compound  symmetry  system  theory  remark  vacuum work function [eV]
(100)-oriented monoclinic CoNiPd surface  C2/m, monoclinic  5.3 Å film  LDA+SOC  -  5.12
(101)-oriented tetragonal As3Ba2La4N2 surface  I4/mmm, tetragonal  4.8 Å film  r²SCAN  -  2.16
Ca3Zn2Ge4  C2/m  (010) surface, 4.2 Å film  GGA-PBEsol  -  3.30
(110)-oriented ZrSi2-type Ge2Hf surface  -  3.7 Å film  r²SCAN  -  3.65
Ba3Ag2Sn2  -  (001) film, about 8 Å thick (on the ordered crystal's own axes)  HSE  -  2.67
(100)-oriented monoclinic Pd8Sb2Sn surface  C2/m, monoclinic  13.8 Å film  r²SCAN  -  4.65
(11-20)-oriented rhombohedral Ag2Cu5 surface  R-3m, rhombohedral  6.7 Å film  HSE  -  4.15
Pt2Pd3Zn2  C2/m  (100) surface, 13.1 Å film  r2SCAN+SOC  -  4.77
RuCo4Ni  Amm2  (010) surface, 3.8 Å film  HSE  doubtful  4.33
(10-10)-oriented hexagonal In3RhSc3Sn2 surface  P-62m, hexagonal  6.3 Å film  HISS  -  4.18
CaScAu4  -  (110) film, about 10 Å thick, with Cu for the outermost Au  vdW-DF  -  2.74
(001)-oriented orthorhombic Cu2ScSi surface  Cmcm, orthorhombic  12.6 Å film  DFT-LDA  -  4.32
(101)-oriented tetragonal IrRhTi4 surface  P4/mmm, tetragonal  11.6 Å film  rev-vdW-DF2  -  3.36
monoclinic MnS4Ti  P2/m, monoclinic  2D sheet, 1 layer  HSE12s  doubtful: this k-mesh is coarse for a metal  6.00
(001)-oriented orthorhombic GaMgSc surface  Pnma, orthorhombic  16.6 Å film  r²SCAN  -  3.96
WPt5Zn4  P4/mmm  (101) surface, 5.5 Å film  HSE  -  4.80
(110)-oriented orthorhombic La2NiSn4 surface  Amm2, orthorhombic  4.8 Å film  r2SCAN+rVV10  -  3.50
(100)-oriented tetragonal GaRhRuTa surface  I-4m2, tetragonal  4.1 Å film  GGA-PBEsol  -  4.56
As2Ni5Sn  -  thin film exposing the (001) face, about 11 Å thick (on the ordered crystal's own axes), with Sb for the outermost As  GGA-PBEsol  -  4.64
Sc5As4S  I4/m  (100) surface, 8.5 Å film  HSE  -  3.73
(001)-oriented orthorhombic MnPt6Ti5 surface  Immm, orthorhombic  17.6 Å film  BEEF-vdW  doubtful  4.52
(010)-oriented monoclinic AlInN3Sc surface  C2/c, monoclinic  14.0 Å film  rev-vdW-DF2  -  4.99
(010)-oriented orthorhombic AgPt surface  Pmmn, orthorhombic  11.8 Å film  rMS-RPBEl  doubtful: the cells may differ in a second way, such as a distortion that only some of them made, so their differences needn't come from the stated change  4.89
(100)-oriented monoclinic Ni5RhTi6 surface  C2/m, monoclinic  19.1 Å film  BEEF-vdW  -  4.11
PtSc  -  thin film exposing the (110) face, about 14 Å thick  GGA-PBEsol  -  3.67
Ag3Al7  -  thin film exposing the (110) face, about 12 Å thick ({551} on the underlying cubic axes), with Sn for the outermost Al  GGA-PBEsol  -  4.22
(010)-oriented orthorhombic Co3Ge3Ti2W surface  Amm2, orthorhombic  10.5 Å film  HSEsol  doubtful: the cells may be in different spin or electronic states, so their differences needn't come from the stated change  3.90
(110)-oriented orthorhombic NbPt2 surface  Immm, orthorhombic  6.8 Å film  HSE  -  4.77
(100)-oriented orthorhombic Nb2Pd surface  Fmmm, orthorhombic  5.4 Å film  HISS+SOC  -  3.81
(11-20)-oriented rhombohedral CZr3 surface  R-3m, rhombohedral  9.7 Å film  r2SCAN+D3(BJ)-ATM  -  3.08
(110)-oriented D03 Mg3Tb surface  -  5.1 Å film  GGA-PBEsol  -  3.42
SrNiSi2  R3m  (11-20) surface, 5.8 Å film  GGA-PBEsol  -  3.46